DFT results

With r2SCAN, we obtain for CoS (P42/mnm) a calculated least direct gap of 0.37 eV.